{"formula": "Be18Co2Mo3", "sg": "Fd-3m", "xc": "r²SCAN", "shear modulus [GPa]": 82.5, "Young's modulus [GPa]": 211}
{"formula": "BiSr3O3Cl3", "sg": "Pnma", "xc": "r2SCAN+rVV10", "shear modulus [GPa]": 18, "Young's modulus [GPa]": 47}
{"formula": "Ga2Zn3K4Sb3", "sg": "P-6m2", "xc": "r2SCAN+rVV10", "shear modulus [GPa]": 20, "Young's modulus [GPa]": 49}
{"formula": "V2La3N6", "sg": "I4/mmm", "case": "treated as non-magnetic", "xc": "r²SCAN", "shear modulus [GPa]": 87.6, "Young's modulus [GPa]": 223}
{"formula": "FeMn2Si", "sg": "F-43m", "xc": "r²SCAN", "shear modulus [GPa]": 100, "Young's modulus [GPa]": 241}
{"formula": "WFeP2", "sg": "P63/mmc", "case": "no spin", "xc": "r²SCAN", "shear modulus [GPa]": 125, "Young's modulus [GPa]": 319}
{"formula": "PtIr3Tm2B4", "sg": "C2", "xc": "PBE", "shear modulus [GPa]": 54.1, "Young's modulus [GPa]": 148}
{"formula": "UCoO4", "sg": "Imma", "xc": "r2SCAN+U", "shear modulus [GPa]": 55, "Young's modulus [GPa]": 143}
{"formula": "NiFeB2", "sg": "Pmn21", "xc": "r²SCAN", "shear modulus [GPa]": 139, "Young's modulus [GPa]": 354}
{"formula": "BaBi2O6", "sg": "P-31m", "xc": "r2SCAN+rVV10", "shear modulus [GPa]": 33, "Young's modulus [GPa]": 86}
{"formula": "La2Co3Si5", "sg": "Ibam", "case": "no spin", "xc": "r²SCAN", "shear modulus [GPa]": 64, "Young's modulus [GPa]": 167}
{"formula": "Tc2MoN2", "sg": "R3m", "xc": "r²SCAN", "shear modulus [GPa]": 204, "Young's modulus [GPa]": 513}
{"formula": "orthorhombic ZnSiN2", "sg": "Pna21", "xc": "r²SCAN", "shear modulus [GPa]": 127, "Young's modulus [GPa]": 318}
{"formula": "GdCo2B2", "sg": "I4/mmm", "xc": "PBE", "shear modulus [GPa]": 101, "Young's modulus [GPa]": 244}
{"formula": "Lu4LaN5", "sg": "R-3m", "xc": "r²SCAN", "shear modulus [GPa]": 127.4, "Young's modulus [GPa]": 306}
{"formula": "Ni4DyB4", "sg": "P42/n", "xc": "PBE", "shear modulus [GPa]": 74, "Young's modulus [GPa]": 196}